1. 2-atom Ag cluster on Ru(0001), with a full layer of H in fcc hollows, most stable 3D or vertical isomer: r2SCAN+rVV10 shortest Ag-Ag distance within the cluster 2.57 Å, shortest distance to a surface H atom 2.14 Å, net Bader charge on the cluster 0.09 e, net Hirshfeld spin moment on the cluster 0.0 μB, adhesion energy against the free cluster frozen in this shape (positive if bound) 1.45 eV
2. Ag2 cluster on W(110), minimum-energy surface-parallel geometry: r2SCAN+rVV10 shortest Ag-Ag distance within the cluster 3.02 Å, shortest distance to a surface W atom 2.69 Å, net Bader charge on the cluster -0.40 e, net Hirshfeld spin moment on the cluster 0.0 μB, adhesion energy against the free cluster frozen in this shape (positive if bound) 5.11 eV
3. Ag_4/hydroxylated α-Al2O3(0001) with 15.3 μ-OH per nm², most stable 3D or vertical isomer: r2SCAN+rVV10 shortest Ag-Ag distance within the cluster 2.57 Å, shortest distance to a surface O atom 2.21 Å, net Bader charge on the cluster 0.01 e, net Hirshfeld spin moment on the cluster 0.0 μB, adhesion energy against the free cluster frozen in this shape (positive if bound) 1.66 eV
4. 6-atom Ag cluster on bare β-Mo2N(001), minimum-energy surface-parallel geometry: GGA-PBEsol shortest Ag-Ag distance within the cluster 2.65 Å, shortest distance to a surface N atom 2.43 Å, net Bader charge on the cluster -1.13 e, net Hirshfeld spin moment on the cluster 0.0 μB, adhesion energy against the free cluster frozen in this shape (positive if bound) 9.64 eV
5. Ag_6 on unpassivated Si(100) p(2×2) (buckled-dimer reconstruction), most stable 3D or vertical isomer: r2SCAN+rVV10 shortest Ag-Ag distance within the cluster 2.69 Å, shortest distance to a surface Si atom 2.51 Å, net Bader charge on the cluster -0.06 e, net Hirshfeld spin moment on the cluster 0.0 μB, adhesion energy against the free cluster frozen in this shape (positive if bound) 9.11 eV
6. Ag5 cluster on Cu(100), minimum-energy surface-parallel geometry: r2SCAN+rVV10 shortest Ag-Ag distance within the cluster 2.72 Å, shortest distance to a surface Cu atom 2.54 Å, net Bader charge on the cluster -0.31 e, net Hirshfeld spin moment on the cluster 0.0 μB, adhesion energy against the free cluster frozen in this shape (positive if bound) 9.19 eV
7. cluster of 3 Ag atoms on the clean (100) surface of distorted cubic TaN, most stable 3D or vertical isomer: GGA-PBEsol (remark: a soft, vacancy-free slab, unlike the real crystal) shortest Ag-Ag distance within the cluster 2.58 Å, shortest distance to a surface N atom 2.22 Å, net Bader charge on the cluster -0.36 e, net Hirshfeld spin moment on the cluster 0.0 μB, adhesion energy against the free cluster frozen in this shape (positive if bound) 3.04 eV
8. Ag6 cluster on Ta(110), minimum-energy surface-parallel geometry: r2SCAN+rVV10 shortest Ag-Ag distance within the cluster 2.91 Å, shortest distance to a surface Ta atom 2.72 Å, net Bader charge on the cluster -2.24 e, net Hirshfeld spin moment on the cluster 0.0 μB, adhesion energy against the free cluster frozen in this shape (positive if bound) 12.98 eV